Computed values

Calculations on the (001) surface of InTaS2Se2 [P21/c] (9.5 Å film) with GGA-PBE yield an IP of 4.76 eV.
Calculations on the (001) surface of α-PbO2-type GeO2 [Pbcn] (9.6 Å film) with GGA-PBEsol yield an IP of 7.58 eV.
Experimentally, CsBr (Pm-3m) has an ionisation energy of 7.29 eV (photoelectric threshold). Calculations on the (110) surface of CsCl-type CsBr [Pm-3m] (15.0 Å film) with GGA-PBE yield an IP of 5.19 eV.
With DFT-LDA, we obtain for the monoclinic ordered Si0.5Ge0.5(010) surface [Cm, monoclinic] (H-terminated 7.9 Å slab) an IP of 4.44 eV.